DFT results

Si-terminated bare CoSi₂(111) surface (outermost trilayer Si-Co-Si), surface Co atom (bonded to 7 Si, and to Cl of the adsorbate; 0.5 Å below the adsorbate-free surface's top heavy atom; one of 2 alike) beside reacted SOCl2 (split into OS (on Co and Si) and 2 × Cl (on Co and Si)), surface concentration Γ = 0.91 nm⁻²
functional: r2SCAN+rVV10
remark: other products may be lower
shortest bond length Co-Si: 2.29 Å
longest bond length Co-Si: 2.38 Å
bond length Co-Cl (to the adsorbate): 2.42 Å